Calculated properties

a-InGaZnO4 (cooling rate 270 K/ps), O atom (bonded to 2 Ga and 2 Zn; 2.61 Å from the defect) at interstitial H (charge +1; as a hydroxyl; nearest metals Ga at 2.3 Å, In at 2.5 Å, Ga at 2.5 Å, Zn at 2.6 Å and Ga at 2.7 Å) by HSE06 on r²SCAN geometries (remark: such values missed their lab check; a learned potential made the glass) → ¹⁷O quadrupole coupling constant (C_Q) -2.46 MHz